DFT-HSE06 gives a neutral Mo_W center in hexagonal C₃Mo₂W in P6̄2m (periodic cell with 36 atoms) an average DOS within approximately ±0.4 eV of the Fermi level of 0.154 states/eV per atom.
DFT-PBEsol predicts that the (1 1 0) face of tetragonal Fe₄Ge in I4/m (thickness t = 13.1 Å) has a surface energy γ of 3.12 J/m^2.
rVV10 gives monoclinic Se₆Ti₂V in C2/m an atomic volume of 22.5 Å³ per atom.
HISS predicts that the (1 0 0) face of orthorhombic Ca₂MgSe₃ in Immm (thickness t = 4.0 Å) has a computed E_g^dir of 3.565 eV.